Calculations on Mn substitution for Si at the (110) TB in MnP-type NiSi (1 solute atom per 0.68 nm²) with DFT-r2SCAN (remark: not checked against measurements; the fracture surfaces are metastable) yield a Rice-Wang change in work of separation per solute atom, solute at its most stable site on either fracture surface (negative if embrittling) of -0.17 eV, an areal change in separation energy caused by the solute, for the most favorable site on either fracture surface of -0.04 J/m2 and a fracture-surface segregation energy, lowest over the sites of both surfaces, relative to substitutional solute in bulk NiSi (negative = attractive) of -0.88 eV.

With LAK on r2SCAN geometries, we obtain for a Ga atom (neighbours O at 1.83, 1.90 and 1.93 Å; nearest metal Ga at 2.73 Å; 1.97 Å from the defect) with the most spin in its sphere at an O vacancy (charge +1; the missing O was bonded to 1 Ga and 3 Zn; nearest metals Ga at 2.0 Å, Zn at 2.2 Å, Zn at 2.3 Å, Zn at 2.7 Å and Zn at 3.3 Å) in amorphous gallium zinc oxide with an atomic Ga:Zn ratio of 1:2 (remark: a learned potential made the glass; this form is never the stable one in HSE06) a s-like net spin within the atom's PAW radius of 0.119 electrons, an on-site p spin magnetisation within the PAW radius of 0.098 electrons and an on-site d spin population (PAW sphere) of 0.005 electrons.